HSE gives wurtzite BeO with Mg on 25% of the cation sites (stress-free, one quasi-random Be36Mg12O48 cell) (remark: this method missed its lab check) a calculated band gap (counting any defect levels) of 7.56 eV. r2SCAN+rVV10 gives two-layer HfSe<sub>2</sub> with antiparallel alignment and atomic planes ordered AbC AcB from bottom to top (at +4% biaxial strain, sites lettered from the bottom, anions in capitals) (remark: not checked against measurements) a calculated band gap of 1.34 eV. HSE06 on r2SCAN+rVV10 geometries gives polar orthorhombic (Pca21) HfO2 with Sr on 3.12% of the cation sites and compensating vacancies on 1.56% of the O sites ((111) film at -2% biaxial strain, one quasi-random Hf31SrO63 cell) (remark: not checked against measurements) a calculated band gap (counting any defect levels) of 5.30 eV. rev-vdW-DF2 predicts that F<sub>5</sub>Ta (#12) (remark: has imaginary modes; on a k-mesh that can miss the band edges) has a calculated band gap of 5.69 eV.